Computed values

LDA predicts that polar orthorhombic (Pca2_1) Hf0.5Zr0.5O2, Y on 6.25% of cation sites, Ce on 3.12% of cation sites, compensating O vacancies on 1.56% of O sites (zero stress, one Zr15Hf14Y2CeO63 SQS supercell, coherent switching, oxygen moving across the cation planes, Pbcm pathway) (remark: not checked against measurements) has a polarization switching barrier of 146.2 meV per formula unit, a ΔE(reversed − initial), same dopant site occupancy of 15.2 meV per formula unit and a switched charge density along c divided by two (P_s) of 68.1 μC/cm².

r2SCAN predicts that polar orthorhombic HfO2 (space group Pca2_1) with 3.12% of the cations replaced by Lu and 3.12% by Ta (zero stress, one Hf30LuTaO64 SQS supercell, coherent switching, oxygen moving across the cation planes, Pbcm pathway) (remark: not checked against measurements) has a polarization switching barrier of 179.6 meV per formula unit, a ΔE(reversed − initial), same dopant site occupancy of 0.2 meV per formula unit and a switched charge density along c divided by two (P_s) of 69.4 μC/cm².

HSE06 on r2SCAN+rVV10 geometries gives polar orthorhombic Hf0.5Zr0.5O2 (space group Pca2_1) with 6.25% of the cations replaced by Ca and 12.5% by Nb (zero stress, one Hf13Zr13Nb4Ca2O64 SQS supercell, coherent switching, oxygen moving across the cation planes, Pbcm pathway) (remark: not checked against measurements) a polarization switching barrier of 163.0 meV per formula unit.

HSE06 on r2SCAN+rVV10 geometries gives orthorhombic Pca2₁ Hf0.5Zr0.5O2 ((111) film, -2% biaxial strain, Hf16Zr16O64 SQS cell, homogeneous polarization switching with polar and spacer layers interchanged) (remark: not checked against measurements) a polarization switching barrier of 40.7 meV per formula unit.

r2SCAN+rVV10 predicts that wurtzite AlN with Ca on 12.5% of the cation sites and Ge on 12.5% of the cation sites (stress-free, one quasi-random Al36Ca6Ge6N48 cell, lowest unconstrained path found for polarization reversal in 48 formula units) (remark: not checked against measurements) has a polarization switching barrier of 66.5 meV per formula unit.

LDA gives polar orthorhombic (Pca21) ZrO2 with Ce on 6.25% of the cation sites ((111) film at -2% biaxial strain, one quasi-random Zr30Ce2O64 cell, uniform polarization reversal with the polar and spacer layers swapping roles) (remark: not checked against measurements) a polarization switching barrier of 17.6 meV per formula unit, a ΔE(reversed − initial), same dopant site occupancy of 0.0 meV per formula unit and a switched charge density along c divided by two (P_s) of 55.7 μC/cm².

r2SCAN gives polar orthorhombic (Pca21) HfO2 with Ce on 25% of the cation sites (stress-free, one quasi-random Hf24Ce8O64 cell, uniform polarization reversal through the tetragonal structure) (remark: not checked against measurements; the tetragonal structure is distorted) a polarization switching barrier of 29.9 meV per formula unit, a ΔE(reversed − initial), same dopant site occupancy of -4.0 meV per formula unit and a switched charge density along c divided by two (P_s) of 39.8 μC/cm².

LDA gives Nd-substituted wurtzite AlN (8.33% cation-site substitution) (zero stress, one Al44Nd4N48 SQS supercell, coherent switching path through the planar layered-hexagonal structure) (remark: not checked against measurements) a polarization switching barrier of 216.4 meV per formula unit, a ΔE(reversed − initial), same dopant site occupancy of 1.0 meV per formula unit and a switched charge density along c divided by two (P_s) of 128.2 μC/cm².

LDA predicts that wurtzite GaN with Sc on 50% of the cation sites ((0001) film at +1% biaxial strain, one quasi-random Ga24Sc24N48 cell, lowest unconstrained path found for polarization reversal in 48 formula units) (remark: not checked against measurements) has a polarization switching barrier of 46.6 meV per formula unit.

LDA gives wurtzite GaN alloyed with Ca and Si at 4.17% and 4.17% of the cation sites, respectively (cell relaxed to zero stress, single Ga44Ca2Si2N48 SQS, lowest-energy polarization inversion path found with no imposed uniformity, 48 f.u.) (remark: not checked against measurements) a polarization switching barrier of 111.0 meV per formula unit.

HSE06 on r2SCAN+rVV10 geometries gives polar orthorhombic Hf0.5Zr0.5O2 (space group 29) with a cation-site Ce fraction of 6.25% ((111) film with ε_xx = ε_yy = 0% in the film plane, one Hf15Zr15Ce2O64 SQS supercell, homogeneous reversal via space group Pbcm, O atoms traversing the cation planes) (remark: not checked against measurements) a polarization switching barrier of 179.6 meV per formula unit.

r2SCAN+rVV10 gives polar orthorhombic HfO2 (space group Pca2_1) with 6.25% of the cations replaced by In and 6.25% by Ta (cell relaxed to zero stress, single Hf28In2Ta2O64 SQS, lowest-energy polarization inversion path found with no imposed uniformity, 32 f.u.) (remark: not checked against measurements) a polarization switching barrier of 57.8 meV per formula unit.

r2SCAN+rVV10 predicts that polar orthorhombic (Pca21) HfO2 with Zr on 75% of the cation sites, with the dopants filling adjacent cation planes in turn, normal to the polar phase's b axis (stress-free, Zr24Hf8O64 cell, uniform polarization reversal with oxygen crossing the cation planes, through Pbcm) (remark: not checked against measurements) has a polarization switching barrier of 138.9 meV per formula unit, a ΔE(reversed − initial), same dopant site occupancy of -0.1 meV per formula unit and a switched charge density along c divided by two (P_s) of 66.9 μC/cm².

LDA gives Pca2₁ HfO2 with 3.12% La on cation sites and 1.56% F on anion sites (zero external stress, one special quasi-random Hf31LaO63F cell, domain-wall-free switching with interchange of the spacer and polar layers) (remark: not checked against measurements) a polarization switching barrier of 130.6 meV per formula unit, a ΔE(reversed − initial), same dopant site occupancy of 14.9 meV per formula unit and a switched charge density along c divided by two (P_s) of 54.9 μC/cm².

r2SCAN gives wurtzite GaN alloyed with Mg and Si at 25% and 25% of the cation sites, respectively (cell relaxed to zero stress, single Ga24Mg12Si12N48 SQS, lowest-energy polarization inversion path found with no imposed uniformity, 48 f.u.) (remark: not checked against measurements) a polarization switching barrier of 105.3 meV per formula unit.

LDA predicts that Gd-substituted wurtzite AlN (8.33% cation-site substitution) ((0001) film, in-plane biaxial strain +2%, a single quasi-random Al44Gd4N48 configuration, best (lowest) unconstrained path found for reversing P in 48 f.u.) (remark: not checked against measurements) has a polarization switching barrier of 67.8 meV per formula unit.

r2SCAN predicts that B-substituted wurtzite GaN (16.7% cation-site substitution) ((0001) film, in-plane biaxial strain -1%, a single quasi-random Ga40B8N48 configuration, best (lowest) unconstrained path found for reversing P in 48 f.u.) (remark: not checked against measurements) has a polarization switching barrier of 106.9 meV per formula unit.

LDA gives polar orthorhombic Hf0.5Zr0.5O2 (space group 29) with a cation-site Ge fraction of 6.25% ((001) film, in-plane biaxial strain 0%, a single quasi-random Hf15Zr15Ge2O64 configuration, best (lowest) unconstrained path found for reversing P in 32 f.u.) (remark: not checked against measurements) a polarization switching barrier of 19.2 meV per formula unit.

HSE06 on r2SCAN+rVV10 geometries predicts that wurtzite AlN alloyed with Ca and Zr at 12.5% and 12.5% of the cation sites, respectively (zero stress, one Al36Ca6Zr6N48 SQS supercell, coherent switching path through the planar layered-hexagonal structure) (remark: not checked against measurements) has a polarization switching barrier of 167.1 meV per formula unit.

PBEsol predicts that Pca2₁ Hf0.5Zr0.5O2 with 6.25% La on cation sites, compensated by vacancies on 1.56% of O sites ((001) film, in-plane biaxial strain +3%, a single quasi-random Hf15Zr15La2O63 configuration, best (lowest) unconstrained path found for reversing P in 32 f.u.) (remark: not checked against measurements) has a polarization switching barrier of 36.6 meV per formula unit.

PBEsol gives wurtzite Al0.67Sc0.33N with Mg on 6.25% of the cation sites and compensating vacancies on 2.08% of the N sites (stress-free, one quasi-random Al29Sc16Mg3N47 cell, lowest unconstrained path found for polarization reversal in 48 formula units) (remark: not checked against measurements) a polarization switching barrier of 36.8 meV per formula unit.

LDA predicts that Gd-substituted wurtzite Al0.67Sc0.33N (12.5% cation-site substitution) (cell relaxed to zero stress, single Al26Sc16Gd6N48 SQS, lowest-energy polarization inversion path found with no imposed uniformity, 48 f.u.) (remark: not checked against measurements) has a polarization switching barrier of 46.1 meV per formula unit.

HSE06 on r2SCAN+rVV10 geometries predicts that polar orthorhombic HfO2 containing Si on 3.12% of cation sites and uncompensated V_O on 3.12% of O sites (cell relaxed to zero stress, single Hf31SiO62 SQS, lowest-energy polarization inversion path found with no imposed uniformity, 32 f.u.) (remark: not checked against measurements; the saddle is unconfirmed; a path that begins at a vacancy wasn't tried) has a polarization switching barrier of 39.1 meV per formula unit.

r2SCAN+rVV10 gives polar orthorhombic (Pca21) ZrO2 with Ca on 3.12% of the cation sites and compensating vacancies on 1.56% of the O sites ((001) film at +1% biaxial strain, one quasi-random Zr31CaO63 cell, lowest unconstrained path found for polarization reversal in 32 formula units) (remark: not checked against measurements) a polarization switching barrier of 27.7 meV per formula unit.